Q: What does r²SCAN+rVV10//rev-vdW-DF2 give for the elementary step CH2C(C)CO* + * → CH2CC* + CO* on Ru(10-15) (remark: the same calculation in rev-vdW-DF2 missed its lab check)?
A: The activation energy from the adsorbed reactant is 0.30 eV.

Task: estimate the HSE result for a substitutional Ta impurity at the Hf site (Ta_Hf) in polar orthorhombic HfO2 (Pca2_1) (lowest-energy configuration for each charge state) (remark: not checked against measurements).
Answer: relaxation volume of the defect with charge +1, electron chemical potential at the VBM -3.4 Å^3, relaxation volume for q = +1, E_F at the CBM -2.0 Å^3, strain derivative of the defect formation energy, dE_f/dε, for biaxial tension in the (001) plane, q = +1, E_F at the VBM 57 meV/% and formation energy change per unit tensile strain under [100] uniaxial stress, q = +1, E_F at the valence band maximum -11 meV/%

Task: estimate the HISS result for a single N-for-O substitution in an amorphous oxide with cation composition In:Ga:Zn = 1:1:4 (O site, original bond lengths Ga–O 1.84 Å, Zn–O 1.99 and 2.25 Å, In–O 2.18 Å, E_F at the CBM, referenced to ½N2 and ½O2) (remark: a learned potential made the glass; not checked against measurements, and a related check on crystals missed; one site in one model).
Answer: defect formation energy, q = +1 6.75 eV and defect formation energy, q = -1 3.49 eV

Q: What does PBEsol + Landauer transport give for interstitial H at the asymmetric 52.2° grain boundary (3 -4 0)/(2 -11 10) (Σ75) in fcc Cu (site ranked 2 of 151 from the most stable by a learned potential, 1.04 solute atoms per nm²) (remark: the same calculation in r2SCAN missed its lab check on pure metals' clean boundaries)?
A: The additional specific resistance due to the solute is 0.024 fΩ m², the specific resistance (resistance × area) is 0.219 fΩ m², the mean electron reflection probability is 20.4 % and the area-normalised Landauer conductance, G/A is 0.9310 ×10¹⁵ S/m².

Q: What does ωB97X-D3(BJ) give for the gas-phase silylation IrCp(CO)2 + SiH4 → Ir(SiH3)(CO)2 + CpH?
A: The length of the reacting Ir–C bond in the first reactant is 2.24 angstrom, the Mayer bond order of the first reactant's reacting iridium–carbon bond is 1.81, the atomic charge of Ir in the first reactant from Hirshfeld population analysis is 0.04 e, the second reactant's reacting H–Si bond length is 1.48 angstrom and the MBO of the reacting H–Si bond in reactant 2 is 0.96.

Q: What does r²SCAN give for an O atom (bonded to 1 In and 3 Zn; to 3 Zn without the defect; 3.71 Å from the defect) at interstitial H (charge -1; as a hydroxyl; nearest metals Zn at 2.4 Å, In at 2.5 Å, Zn at 2.6 Å, In at 2.6 Å and Zn at 2.8 Å) in amorphous ternary oxide containing indium and zinc in a mole ratio of 1 to 3 (remark: not checked against measurements; a learned potential made the glass; metals trap two of the electrons, and in HSE06 such forms are almost never as stable as charge +1; includes a lasting rearrangement of the glass; without the cell's charged background, about 0.2 eV higher per unit of positive charge; with the core hole its sign may differ)?
A: The initial-state O 1s core-level binding energy shift relative to the O average in the defect-free film is -0.15 eV and the initial-state contribution to the O 1s binding energy shift, referenced to the same atom with no defect present is -0.06 eV.

Q: What does GGA-PBEsol give for NaCl-type YSb (DFT-r2SCAN optimised crystal structure) (remark: without dispersion, so weakly bound layers or chains may lie too far apart)?
A: The average Fermi velocity is 7.21 ×10⁵ m/s.

Task: estimate the optB86b-vdW result for an antiparallel bilayer of SnS2 on HfS2 in AbC CbA stacking (sites lettered from the bottom, anions in capitals, strained to a common lattice) (remark: not checked against measurements).
Answer: dipole potential step (upper vacuum relative to lower vacuum) 66.0 mV

Q: What does B2GP-PLYP-D3(BJ)//ωB97X-D3(BJ) give for gaseous SiHCl (name: chlorosilylene)?
A: The first vertical ionization energy is 9.37 eV, the adiabatic ionization energy (AIE) is 9.01 eV and the adiabatic electron affinity E_ea is 1.12 eV.

Q: What does rev-vdW-DF2 give for Ir(CH2CHCH2)3* → Ir(CH2CHCH2)2* + CH2CHCH2* on Si-terminated IrSi(011) (b < a < c) (remark: the barrier may be far too high, as the path may not begin at the reactant's lowest pose; DFT didn't follow the whole path)?
A: The Ir-C bond length in the transition state (breaking bond) is 2.73 angstrom, the magnitude of the imaginary vibrational wavenumber at the saddle point, slab kept rigid is 127 1/cm, the net QTAIM charge on the adsorbate in the transition state is -1.13 e and the ΔE_ZPE‡ for the forward reaction is -0.02 eV.

Q: What does ωB97X-D3(BJ) give for gaseous Si(NH2)3⁻ (singlet, anion of: triamidosilicon)?
A: The zero-point energy correction is 2.105 eV.

Q: What does rev-vdW-DF2 give for the band of the twist of SiH2 bonded to Cl and Ge (one mode per cell) at the reacting site after the step SiH2Cl2(g) → SiH2Cl* + Cl* (at the two atoms of one dimer (bare Si and bare Ge)) on otherwise hydrogen-saturated 2×1 silicon (001) surface (in-plane cell area of 2.4 nm²) (remark: the product may have lower forms)?
A: The wave number (harmonic) is 662 1/cm.

Task: estimate the optB88-vdW//rev-vdW-DF2 result for the reaction RhHCl2* + H* → RhCl2* + H2* on Rh(111) (remark: the same calculation in rev-vdW-DF2 missed its lab check; only an estimate, as no saddle converged).
Answer: E_act vs. separately adsorbed reactants 0.40 eV

Q: What does r²SCAN give for an O atom (bonded to 1 In and 2 Ga; 3.76 Å from the defect) at an O vacancy (charge +2; the missing O was bonded to 2 In and 2 Zn; nearest metals Zn at 2.0 Å, In at 2.2 Å, In at 2.5 Å, Zn at 2.6 Å and Ga at 3.1 Å) in a-InGaZnO4 (remark: such values missed their lab check; a learned potential made the glass; includes a lasting rearrangement of the glass)?
A: The ¹⁷O quadrupole coupling C_Q (eQV_zz/h) is 5.00 MHz and the η_Q is 0.76.

Task: estimate the r²SCAN result for a substitutional Ca impurity at the Al site (Ca_Al) in w-AlN (μ_tot(q = 0) = 1 μB, μ_tot(q = -1) = 0 μB) (remark: such barriers missed their lab check, and real ones can be far lower).
Answer: Marcus barrier for hole capture in charge state -1 0.00 eV

Q: What does LDA on r²SCAN+rVV10 geometries give for a free-standing (-111) film of 6 cation layers cut from monoclinic (P21/c) ZrO2 (bare, doped with 1 Si for Zr per 44 Å² cell, dopants in the middle layers) (remark: not checked against measurements)?
A: The solution energy with α-cristobalite consumed and monoclinic ZrO2 released is 1.968 eV per Si and the magnitude of the doping-induced change in the vacuum-level step is 0.40 eV.